First-principles data

Crystal  Symmetry  System  Functional  Remark  Result
the aqueous reaction NH2OH + Ge(OH)3(SiH3) → Ge(OH)3(ONH2) + SiH4  -  undissociated molecules at 1 mol/L in pure water, no explicit solvent  LC-ωPBE-D3(BJ)/SMD//B3LYP-D4  checked against only a few measurements  Gibbs free energy of reaction at 25 °C -10.8 kJ/mol
BCl₃ + CH₃C(O)OH → BCl₂OC(CH₃)(O) + HCl (gas-phase protonolysis)  -  -  transition-state theory with Eckart tunneling on PW6B95-D3(BJ)//ωB97X-D3(BJ)  the same calculation in ωB97M-V missed its lab check on rates; overstated, as the saddle lies below the reactants  log₁₀ of the rate coefficient in cm³ molecule⁻¹ s⁻¹ at 100 °C in the high-pressure limit -13.1; log₁₀ of the rate coefficient in cm³ molecule⁻¹ s⁻¹ at 200 °C in the high-pressure limit -13.4; log₁₀ of the rate coefficient in cm³ molecule⁻¹ s⁻¹ at 300 °C in the high-pressure limit -13.6; log₁₀ of the rate coefficient in cm³ molecule⁻¹ s⁻¹ at 400 °C in the high-pressure limit -13.7
(0001) surface of β-Si₃N₄ terminated by Cl (6.0 nm⁻²) and NH (6.0 nm⁻²)  -  etch step (*N)SiCl3 + HF(g) → *NH + SiCl3F(g) (HF breaking the last Si-N back bond; once the site has reacted with 2 HCl), 1.50 nm² surface cell  r²SCAN+rVV10  this method missed its lab check on barriers; a higher saddle may lie on the way; includes the strain of a crowded layer  activation energy E_a with respect to the adsorbed reactant state 0.78 eV; transition-state energy relative to the separated reactants 0.46 eV; activation energy of the reverse reaction starting from the adsorbed products 2.56 eV; max(E_later − E_earlier) over all pairs of states on the reaction pathway, desorption included 0.78 eV
amorphous 1:4:1 indium-gallium-zinc oxide  -  O atom (bonded to 3 Ga; 2.72 Å from the defect) at an O vacancy holding two H (charge +2; as one H on metal and a hydroxyl; the missing O was bonded to 2 Ga and 1 Zn; nearest metals Ga at 1.9 Å, Ga at 2.2 Å, Zn at 2.6 Å, Ga at 3.0 Å and Ga at 3.6 Å)  HSE06 on r²SCAN geometries  such values missed their lab check; a learned potential made the glass  C_Q(¹⁷O) 6.13 MHz
Si0.5Ge0.5(100)-(2×1), with one H on each dimer atom  -  C atom (in CH3; bonded to 3 H, and to Si of the surface) of reacted ZnMe2 (split into CH3Zn (on Ge) and CH3 (on Si)), coverage 0.82 per nm²  r²SCAN+rVV10  one random arrangement of the alloy; other products may be lower  bond length d(C-H) 1.09 Å; C(adsorbate)-Si(surface) bond distance 1.88 Å; perpendicular height above the outermost heavy atom of the adsorbate-free substrate 1.7 Å
cubic Zn₄SeS₃  #215  Ge replacing S, ordered phase of the alloy  r²SCAN with HSE06 band edges  such peaks were too low in GaN  PL band maximum ħω_max for radiative capture of a VBM hole in charge state -1 1.44 eV
amorphous In-Zn oxide (In:Zn = 2:1)  -  In atom (bonded to 5 O; 3.94 Å from the defect) at interstitial H (charge +1; as a hydroxyl; nearest metals In at 2.6 Å, In at 2.6 Å, In at 2.9 Å, In at 3.4 Å and In at 3.5 Å)  r2SCAN  such values missed their lab check, which had only other elements; a learned potential made the glass  ¹¹⁵In quadrupolar coupling constant C_Q -156 MHz; quadrupole asymmetry parameter η 0.36
polar Pca2₁ HfO₂ containing La on 6.25% of cation sites together with compensating O-site vacancies on 1.56% of O sites  -  in-plane cell vectors of the polar phase's (001) plane scaled by +1% biaxial strain, own orientation of lowest energy, one special quasi-random Hf₃₀La₂O₆₃ cell  r²SCAN+rVV10  -  average effective coordination number of La 6.5; mean bond distance of La to its bonded neighbours 2.392 Å; average effective coordination number of Hf 6.6; mean bond distance of Hf to its bonded neighbours 2.132 Å; average effective coordination number of O 3.3; mean bond distance of O to its bonded neighbours 2.137 Å
AlN(10-10), with one OH on each top Al and one H on each top N  -  band of the bend of OH bonded to Al (the lower in wavenumber of 2 such; one mode per cell) at the reacting site after the step O-H* + MoO2Cl2 → O-MoO2Cl* + HCl, 0.9 nm² cell  PBEsol  not checked against measurements; the product may have lower forms; rough, from few k-points  IR intensity per cell summed over both in-plane directions 130 km/mol
tetragonal NbAl₃ (niobium trialuminide)  #139  vacancy-mediated Be diffusion, substituting for Al, as a complex with a vacant Al site  RPBE on r²SCAN geometries  not checked against measurements; activation energies built on it missed their lab check  migration barrier within the (001) plane 1.15 eV; upper bound on the 3D migration barrier 1.15 eV; peak energy of the highest impurity–vacancy exchange step, measured from the most strongly bound impurity–vacancy pair 1.15 eV
O at an interstitial site in amorphous Ga-Zn oxide (Ga:Zn = 2:1 at. ratio)  -  at a site where it rests at charge 0 as a peroxide ion, with O bonded to Ga at 1.95 Å, Zn at 2.03 Å, Ga at 2.03 Å, and O bonded to Ga at 1.99 Å, Zn at 2.22 Å  HSE06  a learned potential made the glass; not checked against measurements, and a related check on crystals missed; a single hole may be bound too weakly; one site in one model; includes a lasting rearrangement of the glass; a lower form of another sort isn't counted  double acceptor level (-2/-1) below E_c 2.41 eV; double acceptor level (-2/-1) above E_v 0.74 eV
aqueous oxidation of the Si-Sb bond of SiH2(OH)-SbH2 (a cluster model of antimony-doped silicon) by peracetic acid with HF  -  microsolvated by 3 additional waters, 1 M etchant with its components preassociated, oxidation in a single step  LC-ωPBE-D3(BJ)/SMD//B3LYP-D4  this method missed its lab check  maximum Gibbs energy rise from the reactants or any minimum to a later transition state at 25 °C 73.2 kJ/mol; log10 of the Eyring rate constant per bond (s⁻¹) at 25 °C and 1 M preassociated etchant 0.0
reaction Al(Me-amd)Cl2* → AlCl2* + Me-amd* on Al/Cu-terminated θ-CuAl2(101)  -  Me-amd: N,N'-dimethylacetamidinate  harmonic transition-state theory on rev-vdW-DF2  this method missed its lab check on barriers; a lower minimum than the products' lies just after the saddle  300 °C reverse rate constant per site at unit coverages, log10(k/s⁻¹) 13.1
Ga₂O₃ with an amorphous structure  -  Ga atom (bonded to 4 O; 3.99 Å from the defect) at an O vacancy holding two H (charge +2; as one H on metal and a hydroxyl; the missing O was bonded to 3 Ga; nearest metals Ga at 1.8 Å, Ga at 1.9 Å, Ga at 2.3 Å, Ga at 3.0 Å and Ga at 3.7 Å)  HSE06 on r²SCAN geometries  such values missed their lab check; a learned potential made the glass; the sign means little, as η is near 1  C_Q(⁷¹Ga) -8.7 MHz
the reaction CH3CH2OH* → CH2CH2OH* + H* on Ir(111) precovered with 2.5 Me-amd per nm²  -  1.61 nm² cell, Me-amd: N,N'-dimethylacetamidinate  r²SCAN+rVV10//rev-vdW-DF2  the same calculation in rev-vdW-DF2 missed its lab check on clean surfaces' barriers  activation energy (E_a) relative to the adsorbed reactant state 0.95 eV; reverse activation energy relative to the separately adsorbed products 1.01 eV
aqueous Si(OSiH₃)(OH)₂-OH + H₃PO₄ + H₃O⁺ reaction (Si–O cleavage, SiO₂ cluster model)  -  microsolvated with 3 more H2O, 1 mol/L etchant, pre-formed etchant complex, another alternative beyond the first, associative  ωB97M-V/C-PCM//B3LYP-D4  this method missed its lab check  maximum Gibbs energy rise from the reactants or any minimum to a later transition state at 25 °C 73.2 kJ/mol